* Nb3Sb [Pm-3n]: HSEsol N(E) within ~0.4 eV of E<sub>F</sub> 0.432 states/eV per atom
* Ru3RhSn8 [P422]: mTASK N(E) within ~0.4 eV of E<sub>F</sub> 0.480 states/eV per atom
* Ta2GaB [Cm]: HSE06 N(E) within ~0.4 eV of E<sub>F</sub> 0.257 states/eV per atom
* InAl6Sb3As4 [C2/m]: SOGGA N(E) within ~0.4 eV of E<sub>F</sub> 0.357 states/eV per atom
* ordered WZrS<sub>3.5</sub>Se<sub>0.5</sub> [#156], on the lattice of W2Mo2S7Se: rVV10 N(E) within ~0.4 eV of E<sub>F</sub> 0.353 states/eV per atom
* La<sub>5</sub>Au [#123]: r2SCAN+rVV10+SOC N(E) within ~0.4 eV of E<sub>F</sub> 1.292 states/eV per atom
* Ta<sub>2</sub>NbC<sub>3</sub> [#129]: HSE06 N(E) within ~0.4 eV of E<sub>F</sub> 0.243 states/eV per atom
* Al4AsS3 [I4/mmm]: SCAN+rVV10 N(E) within ~0.4 eV of E<sub>F</sub> 0.301 states/eV per atom
* Sc<sub>3</sub>SiC [#221]: PBEsol N(E) within ~0.4 eV of E<sub>F</sub> 0.425 states/eV per atom
* ordered Mo<sub>0.25</sub>W<sub>0.75</sub>C [#8]: optB86b-vdW N(E) within ~0.4 eV of E<sub>F</sub> 0.440 states/eV per atom
* Sc<sub>3</sub>SeS<sub>2</sub> [#63]: r2SCAN+rVV10 N(E) within ~0.4 eV of E<sub>F</sub> 0.603 states/eV per atom
* ordered Zr<sub>0.5</sub>Ti<sub>0.5</sub>TaNb<sub>2</sub>Ge<sub>2</sub> [#107]: AM05 N(E) within ~0.4 eV of E<sub>F</sub> 0.490 states/eV per atom
* Pb<sub>9</sub>Te<sub>2</sub>Se [#12]: BEEF-vdW N(E) within ~0.4 eV of E<sub>F</sub> 0.549 states/eV per atom
* Ti<sub>3</sub>TaSe<sub>6</sub>Te<sub>2</sub> [#10], on the lattice of Hf3TaSe6Te2: r2SCAN N(E) within ~0.4 eV of E<sub>F</sub> 0.531 states/eV per atom
* BaZnCu<sub>2</sub> [#12]: HSE06 (remark: doubtful) N(E) within ~0.4 eV of E<sub>F</sub> 0.440 states/eV per atom
* In<sub>2</sub>Al<sub>2</sub>N<sub>3</sub>As [#8]: HSE06 N(E) within ~0.4 eV of E<sub>F</sub> 0.098 states/eV per atom
* YZrZnCd [#139]: N12 N(E) within ~0.4 eV of E<sub>F</sub> 0.851 states/eV per atom, highest phonon frequency at q = 0 for the cell used in the calculation 192.1 cm-1
* Mn2Rh2BiSb [P-4m2]: PBEsol+SOC N(E) within ~0.4 eV of E<sub>F</sub> 0.693 states/eV per atom, highest spin moment of any atom 3.714 μB, largest orbital moment magnitude on any atom 0.045 μB
* Sc<sub>2</sub>ZnIn [#123]: HSE12s N(E) within ~0.4 eV of E<sub>F</sub> 0.511 states/eV per atom
* Ni<sub>5</sub>AuSn<sub>6</sub> [#148]: HSE06 N(E) within ~0.4 eV of E<sub>F</sub> 0.363 states/eV per atom
* WPtMo<sub>2</sub>S<sub>8</sub> [#187]: rVV10 N(E) within ~0.4 eV of E<sub>F</sub> 0.255 states/eV per atom
* Sc<sub>2</sub>PdPtZn [#8]: r2SCAN+SOC N(E) within ~0.4 eV of E<sub>F</sub> 0.599 states/eV per atom
* ordered Cd<sub>0.75</sub>Hg<sub>0.25</sub>SbAs<sub>0.5</sub>P<sub>0.5</sub> [#8]: PBEsol N(E) within ~0.4 eV of E<sub>F</sub> 0.377 states/eV per atom, Voigt–Reuss–Hill shear modulus 15.30 GPa, Hill-averaged Young's modulus 41.01 GPa, highest phonon frequency at q = 0 for the cell used in the calculation 234.8 cm-1, formation energy referenced to the R3m phases of Cd<sub>3</sub>HgSb<sub>4</sub>As<sub>4</sub> and Cd<sub>3</sub>HgSb<sub>4</sub>P<sub>4</sub> 3.858 meV/atom, Poisson's ratio ν<sub>H</sub> in the Hill approximation 0.340
* CaNiC [#131]: revTPSS N(E) within ~0.4 eV of E<sub>F</sub> 0.430 states/eV per atom